compound	system	functional	remark	result
gaseous GaCl(SMe)	name: chloro(methanethiolato)gallium	ωB97M-V//ωB97X-D3(BJ)	not checked against measurements	EA_adiab 2.62 eV
gaseous Zr(MeCp)Me	name: methyl(methylcyclopentadienyl)zirconium	B2GP-PLYP-D3(BJ)//ωB97X-D3(BJ)	not checked against measurements; a ground state's spin is unsure	EA_adiab 0.36 eV; negative-ion vertical detachment energy 0.43 eV